We ran HSE06 on r²SCAN geometries on an O atom (bonded to 1 In and 2 Ga; 3.92 Å from the defect) at interstitial H (charge +1; as a hydroxyl; nearest metals Ga at 2.4 Å, In at 2.8 Å, Ga at 2.8 Å, In at 3.0 Å and Ga at 3.1 Å) in amorphous ternary oxide containing indium and gallium in a mole ratio of 1 to 2 (remark: such values missed their lab check; a learned potential made the glass) and found that its ¹⁷O QCC (C_Q) is 4.86 MHz.

We ran r²SCAN+rVV10 on wz-AlN:Ca,Ti with 8.33% Ca and 8.33% Ti as percentages of all cation sites ((0001) epitaxial film, -1% biaxial strain, alloy modeled by one Al40Ca4Ti4N48 SQS, polarization reversal of 48 formula units along the lowest path found without constraints) (remark: not checked against measurements) and found that its polarization switching barrier is 85.6 meV per formula unit.

We ran r2SCAN meta-GGA on vacancy-mediated migration of Re in orthorhombic TiSi [Pnma, no. 62] (substituting for Ti, with an Ti vacancy partner, cell setting b < c < a) and found that its rhenium Bader net charge in the minimum-energy state is -0.48 e, its magnetic moment of Re in the lowest-energy state is 0 μ_B, its ground-state relaxation volume is -7.1 Å³, its shortest Re–Si interatomic distance in the most stable configuration is 2.49 Å and its shortest Re–Ti interatomic distance in the most stable configuration is 3.20 Å.

When an Ag substitutional on Zn paired with a Li substitutional on Zn in ZnO (minimum-energy configuration at every charge state) is calculated with r2SCAN meta-GGA (remark: not checked against measurements), the lowest principal value of the force dipole tensor at defect charge q = 0 (positive when it dilates the crystal) is 1.4 eV, the P2 (q = 0), elastic dipole tensor eigenvalue with P1 ≤ P2 ≤ P3 (positive for expansion) is 2.2 eV and the maximum eigenvalue of the elastic dipole tensor Pij for q = 0 (positive = expansive) is 4.0 eV.

When H interstitial at the 90° Shockley partial dislocation in cubic Ge [Fd-3m, no. 227] (Burgers vector 1/6⟨112⟩, line along ⟨110⟩, glide plane (111), core structure: glide set, with the single-period reconstruction, one defect per 16.1 Å of line) is calculated with HSE06 on r²SCAN geometries (remark: the same calculation in r2SCAN missed its lab check in Si; the clean core has a lower form, which was corrected for; an electronic state is unsure), the segregation energy to the dislocation with EF at VBM + 0.04 eV, sign chosen so that positive means attraction is 0.48 eV and the segregation energy to the dislocation with EF at VBM + 0.61 eV, sign chosen so that positive means attraction is 1.16 eV.

We ran RPBE on substitutional Ru on a Si site at the C54 TiSi2(001)/Si-terminated 3C-SiC(111) coincidence interface (a single solute atom per 0.59 nm², 3:7 in-plane cell ratio, misoriented by 10.7°, SiC strained 1.6%/1%, shortest axis taken as a and longest as c) (remark: not checked against measurements; an idealized interface, with no sites tried inside the SiC) and found that its segregation energy at the most stable site, relative to a substitutional site in bulk TiSi2 (negative = favorable segregation) is -3.10 eV.

We ran CCSD(T)//ωB97X-D3(BJ) on the vapor-phase ligand metathesis of WH3Cl2 with AlH3 giving WH4Cl and AlH2Cl (remark: not checked against measurements; strong spin-orbit coupling is left out) and found that its enthalpy of reaction at 298 K is -9.7 kJ/mol.

When SiHI2 adsorbed on Si-terminated CoSi2(111) precovered with 2.7 Me-amd per nm² (1.49 nm² cell, Me-amd: N,N'-dimethylacetamidinate) is calculated with RPBE//rev-vdW-DF2 (remark: the same calculation in rev-vdW-DF2 missed its lab check on clean surfaces; the layer rearranges into a higher form than its reference, and a lower one may exist; the layer has a lower arrangement that the search missed), the formation energy w.r.t. HI(g) + SiH4(g) + H2(g) is -0.63 eV.

We ran r²SCAN on r²SCAN+rVV10 geometries on a C atom (in C2H5Al; bonded to 3 H and C) of reacted AlEt3 (split into C2H5Al (on Pd) and 2 × C2H5 (on Pd)) on pristine Pd(111) (surface concentration Γ = 0.95 nm⁻²) (remark: other products may be lower; a charge-transfer final state, so the main line may lie higher) and found that its final-state Bader charge of C, including the core-hole charge is -1.10 e and its Bader electrons gained by the adsorbate upon core-hole creation (overestimates the charge transfer) is 0.56.

We ran rev-vdW-DF2 on the dissociation of adsorbed SiH2Cl2 into adsorbed SiHCl2 and H on Cl-covered, Si-terminated tetragonal WSi2(112) (8.0 Cl nm⁻²) (A = 1.24 nm²) (remark: this method missed its lab check on clean surfaces' barriers; the surface itself rearranges; the layer rearranges into a lower form than its reference; the layer has a lower arrangement that the search missed; counts from the reactant's rearranged layer; the top may be too high, as its layer is in a higher form than the reactant's; may include a further rebuilding of the surface) and found that its activation energy from the adsorbed reactant is 2.16 eV.

We ran DFT-LDA on polar orthorhombic (Pca21) ZrO2 with Y on 6.25% of the cation sites and Mo on 3.12% of the cation sites (stress-free, one quasi-random Zr29Y2MoO64 cell) and found that its average clamped static dielectric constant is 25.6, its static dielectric tensor component ε11 at fixed strain, with 1 along the long axis a is 21.9, its ε22(0), electronic plus ionic, at fixed strain is 28.1 and its κ along the polar axis c (static, fixed strain) is 26.9.

When a Si dangling bond (backed by one Ge, one O and one Si) near the interface of SiO2 on Si0.5Ge0.5(001) strained to Si (0.7 Å into the Si0.5Ge0.5 from interface 2, total charge 0, reaction: Si-H + H′2 → Si-H′ + HH′) is calculated with HISS (remark: one path at one site in one model; the same calculation in HSE06 missed its lab check), the ETS − [E(neutral passivated site) + E(H2, gas)] is 2.44 eV.

We ran optB88-vdW//rev-vdW-DF2 on CH3CH2OH on CH2CHCH2-precovered Ru(0001) (2.9 CH2CHCH2/nm²) (A = 1.02 nm²) (remark: the same calculation in rev-vdW-DF2 missed its lab check on clean surfaces; it binds differently on the clean surface) and found that its adsorption energy penalty vs. the clean surface (positive = weaker binding) is 0.19 eV.

We ran LAK on r²SCAN geometries on an O atom (bonded to 1 In and 2 Ga; 3.33 Å from the defect) at an O vacancy holding one H (charge -1; as H on metal; the missing O was bonded to 1 In, 1 Ga and 1 Zn; nearest metals Ga at 1.6 Å, Zn at 1.7 Å, In at 2.5 Å, Zn at 3.2 Å and Ga at 3.2 Å) in a-InGaZnO (In:Ga:Zn = 1:2:1) (remark: such values missed their lab check; a learned potential made the glass; metals trap two of the electrons, and in HSE06 such forms are almost never as stable as charge +1) and found that its ¹⁷O QCC (C_Q) is 5.62 MHz.

We ran HISS on a regular As-As bond with added H near the interface of Al2O3 on As-terminated In0.5Ga0.5As(001) (1.2 Å into the In0.5Ga0.5As from interface 2, the lower As-terminated (001) face of In0.5Ga0.5As against Al2O3) (remark: one site in one model; the passivant doesn't stay bonded at the defect; includes a wider rearrangement of the stack; the same calculation in HSE06 missed its lab check) and found that its +1/-1 CTL relative to the In0.5Ga0.5As VBM is 0.77 eV.

We ran HSE06 hybrid DFT on Bi on In's site in zinc-blende InP [F-43m] (in its lowest form at each charge) and found that its double donor level (2+/+) above Ev is 0.28 eV, its pressure coefficient of the (+2/+1) transition level relative to the valence band maximum is 7 meV/GPa and its ∂(E_CBM − ε(+2/+1))/∂P is 81 meV/GPa.

We ran ωB97X-D3(BJ) on the transition state of the gas-phase silylation Pt(CH3)2(cod) + Si2Cl6 → Pt(SiCl3)(CH3)(cod) + SiCl3CH3 (singlet path, step 2 of 2; cod: 1,5-cyclooctadiene) and found that its Si–C distance (bond formed in the reaction) is 1.99 Å and its Si-C Mayer bond order (bond formed by the reaction) is 0.88.

When an O vacancy near the interface of orthorhombic Hf0.5Zr0.5O2(100) on amorphous SiO2 (0.3 Å into the orthorhombic Hf0.5Zr0.5O2 from interface 2) is calculated with TASK (remark: one site in one model; shallow levels aren't counted; the defect moves or rebonds away from this site; a charge that is stable in HSE06 wasn't tried in r2SCAN), the lowest-energy charge state with the Fermi level at the valence-band maximum of orthorhombic Hf0.5Zr0.5O2 is 2 e and the stable charge state (EF at CBM of orthorhombic Hf0.5Zr0.5O2) is -2 e.

We ran ωB97X-D3(BJ) on the gas-phase abstraction Sc(Me-amd)Cp2 + CH3 → Sc(CH3NC(CH3)NCH2)Cp2 + CH4 (Me-amd: N,N'-dimethylacetamidinate) and found that its Hirshfeld partial charge on the Sc atom of the first product is 0.42 e, its newly formed C–H bond distance in product 2 is 1.10 Å, its Mayer bond order between the newly bonded C and H atoms in the second product is 1.00 and its partial atomic charge of carbon in the second product (Hirshfeld method) is -0.17 e.

We ran binary-encounter-Bethe (BEB) theory on G0W0 levels//ωB97X-D3(BJ) on gaseous InCl2I (name: dichloroiodoindium) (remark: not checked against measurements) and found that its rate coefficient for ionization by electron impact (Maxwell–Boltzmann distribution, k_BT_e = 2 eV) is 4.4e-16 m³/s, its rate coefficient for ionization by electron impact (Maxwell–Boltzmann distribution, k_BT_e = 3 eV) is 3.8e-15 m³/s, its rate coefficient for ionization by electron impact (Maxwell–Boltzmann distribution, k_BT_e = 5 eV) is 2.5e-14 m³/s and its rate coefficient for ionization by electron impact (Maxwell–Boltzmann distribution, k_BT_e = 10 eV) is 1.2e-13 m³/s.

When the reaction O-H* + InMe3 → O-InMe2* + CH4 (first ligand exchange) on α-cristobalite SiO2(101) with 2.4 OSiMe3 and 2.4 OH per nm² (simulation cell of area 1.63 nm²) is calculated with r²SCAN+rVV10, the E_HOMO (slab, vs. vacuum, before reaction) is -6.86 eV, the E_LUMO of the slab vs. vacuum (before the step) is -0.94 eV and the Δμ⊥ per cell (TS minus unreacted surface, positive toward vacuum) is 0.07 e Å.

When an In atom (bonded to 5 O; 2.65 Å from the defect) at interstitial H (charge +1; as a hydroxyl; nearest metals Zn at 2.5 Å, In at 2.7 Å, Zn at 3.0 Å, Zn at 3.1 Å and Ga at 3.4 Å) in low-density a-InGaZnO4 model with ρ = 5.24 g·cm⁻³ is calculated with r2SCAN meta-GGA (remark: not checked against measurements; a learned potential made the glass; includes a lasting rearrangement of the glass; without the cell's charged background, about 0.2 eV higher per unit of positive charge; with the core hole its sign may differ), the initial-state In 1s core-level binding energy shift relative to the In average in the defect-free film is -0.07 eV and the ΔEB(In 1s, initial state) with respect to the same site in the defect-free cell is 0.10 eV.

When a C substitutional on Al paired with a La substitutional on Al in alpha-Al2O3 [R-3c, no. 167] (charge state 0, total spin 1/2, approximate point group C1) is calculated with DD-PBE0 on HSE06 geometries, the spin population summed over all Al atoms is 0.03 electrons, the spin population summed over all C atoms is 0.70 electrons, the spin population summed over all La atoms is 0.00 electrons and the spin population summed over all O atoms is 0.27 electrons.

We ran HSE06 hybrid DFT on N on O's site next to N on O's site in rutile SnO2 [P42/mnm] (charge +2, spin 1, about C1 symmetry, nucleus: Sn with 5 O at 2.00 to 2.06 Å and 1 N at 2.26 Å, 3.17 Å from the atom with the most spin) (remark: the isotropic part lacks core polarization) and found that its isotropic ¹¹⁹Sn hyperfine coupling constant A_iso is -280 MHz and its anisotropic part (A∥ − a)/2 of the ¹¹⁹Sn hyperfine interaction is -18.4 MHz.